First-principles data

HSE06 hybrid DFT run on C on Hf's site near the interface of monoclinic HfO2(001) on amorphous SiO2, 0.4 Å into the monoclinic HfO₂ layer from interface 2, 7-fold coordinated by O (remark: one site in one model; its depth differs with its charge) finished: net spin magnetic moment in charge state -2 = 0.00 μB, C–O bond length, the shortest bond of the C atom, in charge state -2 = 1.260 Å, IAO partial charge on C (charge state -2) = 0.27 e
HSE06 hybrid DFT run on single In vacancy near where Al₂O₃ meets the As-terminated (001) face of In₀.₅Ga₀.₅As, distance 8.4 Å into In₀.₅Ga₀.₅As from interface 2, As-terminated (001) lower face of In₀.₅Ga₀.₅As meeting Al₂O₃, site coordinated by 4 As (remark: one site in one model; a broken-symmetry spin state) finished: net spin magnetic moment in charge state -1 = 0.00 μB, shortest As-As distance across the vacancy in charge state -1 = 3.35 Å, maximum on-site spin moment from Hirshfeld partitioning, on As, charge state -1 = 0.51 μB
HSE06 hybrid DFT run on interstitial C near the interface of SiO2 on the polar faces of 4H-SiC (model 3), 0.6 Å into the amorphous SiO2 from interface 2, the C face, (000-1), of 4H-SiC against SiO2, bonded to 1 C + 1 O at charge +2, bonded to 1 C + 1 H + 2 Si at charge -2 (remark: one site in one model) finished: net spin magnetic moment in charge state +2 = 0.00 μB, C–O bond length, the shortest bond of the C atom, in charge state +2 = 1.145 Å, IAO partial charge on C (charge state +2) = 0.53 e
HSE06+D3(BJ) run on interstitial O near the interface of amorphous HfO2 on monolayer WS2, 0.3 Å into the monolayer WS2 from interface 1, bonded to 3 Hf at charge +1, bonded to 3 Hf at charge -2 (remark: one site in one model; the defect moves or rebonds away from this site) finished: net spin magnetic moment in charge state 0 = 0.00 μB, O–Hf bond length, the shortest bond of the O atom, in charge state 0 = 1.921 Å, IAO partial charge on O (charge state 0) = -0.73 e